{"formula": "Rb2K2HgP2", "sg": "R-3m", "xc": "PET-MAD-S 1.6+D3(BJ) (machine-learned potential)", "lowest optical phonon at the zone centre (negative if imaginary) [cm⁻¹]": 37.90, "mean lattice thermal conductivity at 300 K [W/(m K)]": 1.054, "lattice thermal conductivity across the c axis at 300 K [W/(m K)]": 1.059, "lattice thermal conductivity along the c axis at 300 K [W/(m K)]": 1.044, "mean lattice thermal conductivity at 300 K with a single isotope of each element [W/(m K)]": 1.056}
{"formula": "Sn2Si8GeC", "sg": "Cm, no. 8", "xc": "hybrid DFT (HSE06)", "formation energy [eV per atom]": 0.20}
{"formula": "Co4GeSi", "sg": "P4/mmm, no. 123", "xc": "hybrid DFT (HSE06)", "remark": "doubtful; without LO-TO splitting", "highest zone-center phonon frequency [cm⁻¹]": 490}
{"formula": "PtMo2Ti3", "sg": "P4/mmm, no. 123", "xc": "hybrid DFT (HSE06)", "remark": "without LO-TO splitting", "highest zone-center phonon frequency [cm⁻¹]": 300}